Simulation summary

cyclo[C(CHCH2)CHCHCHCHCH](ads) + O(ads) → cyclo[C(CHCH)CHCHCHCHCH](ads) + OH(ads) on Ru(10-11) was studied in harmonic transition-state theory on r²SCAN+rVV10//rev-vdW-DF2 (remark: the same calculation in rev-vdW-DF2 missed its lab check on barriers), where its log10 of the forward rate constant in site⁻¹ s⁻¹ at 200 °C and unit coverages equals -1.4, its log10 of the forward rate constant in site⁻¹ s⁻¹ at 300 °C and unit coverages equals 1.2, its log10 of the forward rate constant in site⁻¹ s⁻¹ at 400 °C and unit coverages equals 3.0 and its log10 of the site-normalized backward rate constant in s⁻¹ at unit coverages, 300 °C equals 3.7. scission of surface-bound CCHCHCHCHC into surface-bound CHCHCHC and CHC on Mo(110) was studied in harmonic transition-state theory on RPBE//rev-vdW-DF2, where its log10(k_1/s⁻¹), forward step, T = 200 °C equals 7.6, its log10(k_1/s⁻¹), forward step, T = 300 °C equals 8.6, its log10(k_1/s⁻¹), forward step, T = 400 °C equals 9.3 and its log10 of the site-normalized backward rate constant in s⁻¹ at unit coverages, 300 °C equals -0.2. Within harmonic transition-state theory on r²SCAN+rVV10//rev-vdW-DF2, CH3NC(CH3)NC* → CH2NC(CH3)NC* + H* on Rh(111) (remark: the same calculation in rev-vdW-DF2 missed its lab check on barriers; the slab's lower magnetic state isn't used) is found to have a log10(k_1/s⁻¹), forward step, T = 200 °C of 8.5, a log10(k_1/s⁻¹), forward step, T = 300 °C of 9.2, a log10(k_1/s⁻¹), forward step, T = 400 °C of 9.6 and a log10 of the site-normalized backward rate constant in s⁻¹ at unit coverages, 300 °C of 6.2.